DFT results

compound & space group & case & method & remark & result \\
\hline
BaDyCuTe3 & Cmcm, #63 & - & r2SCAN & - & density 6.57 g/cm³; energy above competing phases -31 meV/atom \\
AcH2 & Fm-3m, #225 & - & derived from Eliashberg theory (on r²SCAN's linear response, with PBEsol's spin-orbit correction) & - & depairing current density without defects 0.00 MA/cm² \\
Sr2AuSb & Fm-3m, #225 & (110) surface & r²SCAN+rVV10 & - & surface energy 0.7 J/m² \\
BaZn3Al2 & P6/mmm, #191 & - & r²SCAN+rVV10 & - & energy of formation -0.2 eV per atom \\
Sc7Al3 & Immm, #71 & (105) surface & PBEsol & - & surface energy 1.4 J/m² \\
MgBe2Te3 & Cc, #9 & - & r²SCAN+rVV10 & - & density 4.56 g/cm³; energy above competing phases 44 meV/atom; cohesive energy 3.44 eV/atom \\
FeB-type HfSi & - & - & r²SCAN+rVV10 & - & width of the hyperbolic range of photon energy 0.00 eV; chroma C* 6; lightness L* 76; redness a* 2; yellowness b* 6; least plasma energy over polarisations 2.95 eV \\
Na2MnCl4 & Pbam, #55 & - & HSE06 & - & theoretical band gap 5.2 eV \\
baddeleyite-type NbON & P21/c & - & a calculation of effective masses (r²SCAN on HSE06's structure, without spin-orbit coupling) & - & holes' distance to the next band at their edge 0.29 eV \\
Li2HfO3 & Cmmm, #65 & - & a fit to the RPA's screening (on r²SCAN's bands) & - & inverse range of the screening 1.39 Å⁻¹ \\
V8O & P4_2/mnm, #136 & temperature: 300, mass of: O, mass: 200.0 & Boltzmann equation in r²SCAN, with O's mass set to 200 & without scattering by electrons; metallic, and in good metals electrons carry most of the heat; the lattice part leaves out scattering by electrons, so may be too high & lattice thermal conductivity along b at 300 K by the Boltzmann equation in r2SCAN, with one element's mass changed 12.66 W/(m K); lattice thermal conductivity along c at 300 K by the Boltzmann equation in r2SCAN, with one element's mass changed 24.33 W/(m K) \\
CsPbPS4 & Pnma, #62 & (010) surface & r²SCAN+rVV10 & - & surface energy 0.3 J/m² \\
Ti3Zn2O & P4_132, #213 & - & r²SCAN+rVV10 & - & density 6.17 g/cm³; energy above competing phases -8 meV/atom; cohesive energy 4.67 eV/atom; states at Fermi level 0.70 per eV per atom \\
MgCdZn2S4 & Pc, #7 & - & r²SCANh & - & theoretical least direct gap 3.35 eV; theoretical band gap with spin-orbit coupling 3.33 eV; density 3.79 g/cm³; energy above competing phases 14 meV/atom \\
Hg3SeS2 & Cc, #9 & - & r2SCAN & - & energy of formation -0.2 eV per atom \\
Cs2S2 & Immm, #71 & temperature: 300, mass of: S, mass: 127.6 & Boltzmann equation in r²SCAN, with S's mass set to 127.6 & - & mean lattice thermal conductivity at 300 K by the Boltzmann equation in r2SCAN, with one element's mass changed 0.93 W/(m K); lattice thermal conductivity in its best direction at 300 K by the Boltzmann equation in r2SCAN, with one element's mass changed 1.35 W/(m K); lattice thermal conductivity in its worst direction at 300 K by the Boltzmann equation in r2SCAN, with one element's mass changed 0.70 W/(m K); ratio of the best direction's lattice thermal conductivity to the worst's at 300 K by the Boltzmann equation in r2SCAN, with one element's mass changed 1.93; mean lattice thermal conductivity with one isotope of each element at 300 K by the Boltzmann equation in r2SCAN, with one element's mass changed 0.93 W/(m K); mean width of the phonons, as a share of their frequency, at 300 K by the Boltzmann equation in r2SCAN, with one element's mass changed 5.56 % \\
Ca2Ti3O8 & C2/m, #12 & - & G0W0 from r²SCAN, with spin-orbit coupling where it matters, at 300 K & - & density-of-states mass of the electrons by G0W0 2.79 mₑ \\
V3Mo3Si2 & R32, #155 & (01-12) surface & r2SCAN & - & work function 4.6 eV \\
CdZn3O4 & P-43m & (210) surface & r²SCAN+rVV10 & - & surface energy 1.6 J/m² \\
SrPd3O6 & Cmmm, #65 & - & r²SCAN+rVV10 & - & net moment 0.0 μB per atom \\
Zn2Ge2AsP3 & C2, #5 & - & r2SCAN & - & lattice thermal conductivity along a at 300 K by the Boltzmann equation in r2SCAN 27.60 W/(m K); lattice thermal conductivity along b at 300 K by the Boltzmann equation in r2SCAN 25.53 W/(m K); lattice thermal conductivity along c at 300 K by the Boltzmann equation in r2SCAN 29.68 W/(m K); free path beyond which half of the heat is carried at 300 K by the Boltzmann equation in r2SCAN 370.3 nm; mean lattice thermal conductivity with one isotope of each element at 300 K by the Boltzmann equation in r2SCAN 29.47 W/(m K); share of the heat-carrying phonons' scattering that is by four-phonon collisions at 300 K by the Boltzmann equation in r2SCAN 7.4 % \\
Ti3TaC4 & Cmmm, #65 & - & r²SCAN, from the Fermi surface & - & mean plasma frequency 5.30 eV \\
Mg2SeS & R3m & (11-20) surface & r2SCAN & - & ionization potential 6.4 eV \\
Sc2BiO & P4/nmm & - & r2SCAN & - & shear modulus 38 GPa; Young's modulus 100 GPa \\